Calculated properties

## 3R-MoS2 [R3m, #160]
vdW-DF-cx results
computed band gap: 0.91 eV

## BaGeAs, (11-20)-oriented slab, about 9 Å thick
MS1 results
density of states within about 0.2 eV of the Fermi level: 0.372 states/eV per atom

## tetragonal TaNiAl2(110) [P4/mmm, #123], 4.0 Å film
r2SCAN results
density of states within about 0.2 eV of the Fermi level: 0.413 states/eV per atom

## monoclinic ordered Sn0.5Ge0.5 [Cm, #8], V_Sn^{0} (next to 3 Ge and 1 Sn), 36-atom cell
LDA results
remark: doubtful: a label or description may not fit the structure that was computed
density of states within about 0.4 eV of the Fermi level: 0.225 states/eV per atom

## tetragonal AgLiMnAsTe4 [I-4, #82]
PET-OMat-S (machine-learned potential) results
elastic Debye temperature: 120.6 K

## tetragonal Ti6Fe2Co3Ir [I4mm, #107]
r2SCAN results
remark: doubtful
volume: 13.6 Å³ per atom

## cubic Fr2TlAlF6(110) [Fm-3m, #225], 12.9 Å film
HSE06 results
ionization energy: 7.56 eV

## trigonal PdSnF6 [P-31c, #163], Bi_Pd, 1 in 6
r2SCAN results
density of states within about 0.4 eV of the Fermi level: 0.481 states/eV per atom

## hexagonal Mn2AuC [P63/mmc, #194], V_C^{0}, 32-atom cell
r2SCAN results
density of states within about 0.4 eV of the Fermi level: 0.409 states/eV per atom
spin polarisation near the Fermi level: -44.87 %
net spin moment of the cell: 47.94 μB
largest spin moment on one atom: 3.294 μB

## hexagonal WNi7 [P-6m2, #187], Mn_Ni (site 3 of 3), 1 in 21
PBEsol results
density of states within about 0.4 eV of the Fermi level: 1.268 states/eV per atom
spin polarisation near the Fermi level: -7.19 %
net spin moment of the cell: 2.78 μB
largest spin moment on one atom: 1.753 μB

## monoclinic Pt2ZnSi2(110) [C2/m, #12], 16.5 Å film
HSE06 results
density of states within about 0.2 eV of the Fermi level: 0.177 states/eV per atom

## rhombohedral TeSe2 [R-3m, #166], nanosheet, 3 layers
r2SCAN+D3(BJ) results
ionization energy: 5.64 eV

## hexagonal Nb2Mn3Ge [P63/mmc, #194], Bi_Ge, 16.7% Bi
r2SCAN results
density of states within about 0.4 eV of the Fermi level: 0.837 states/eV per atom
spin polarisation near the Fermi level: -3.93 %
net spin moment of the cell: 29.38 μB
largest spin moment on one atom: 2.399 μB

## TiMoAl4 [Imma]
MACE-MPA-0 (machine-learned potential) results
lowest optical phonon at the zone centre (negative if imaginary): 90.36 cm⁻¹

## MgCdSSe [P3m1], (11-20) surface, 8.3 Å film
HSE12 results
electron affinity: 3.45 eV

## triclinic LaCoN3(100) [P-1, #2], 4.0 Å film
LDA+U results
remark: doubtful: it includes the strain energy of another functional's geometry
surface energy: 0.65 J/m²